TiRh3 on top of AlGaN2(0001) by r2SCAN -> energy per unit interface area 1.53 J/m^2
AuCu on top of β-Ga2O3(001) by r2SCAN -> energy per unit interface area 1.79 J/m^2
Au3In on top of InGaAs2(110) by r2SCAN -> energy per unit interface area 0.28 J/m^2
ditantalum silicide on top of SiGe(001) by r2SCAN -> energy per unit interface area 1.36 J/m^2
Li on ZnO(000-1) by r2SCAN -> energy per unit interface area -6.44 J/m^2
tetraberyllium boride on top of silicon(001) by r2SCAN -> energy per unit interface area 1.67 J/m^2
LaPd3 on top of germanium(111) by r2SCAN -> energy per unit interface area -0.27 J/m^2
RhAs on GaAs(001) by r2SCAN -> energy per unit interface area 0.87 J/m^2
Ti on ZnO(000-1) by r2SCAN -> energy per unit interface area -8.96 J/m^2
palladium hydride on top of 4H-SiC(0001) by r2SCAN -> energy per unit interface area -0.18 J/m^2
HfPd3 on 6H-SiC(0001) by r2SCAN -> energy per unit interface area 1.59 J/m^2
PtCoO2 on top of silicon(111) by r2SCAN -> energy per unit interface area -4.19 J/m^2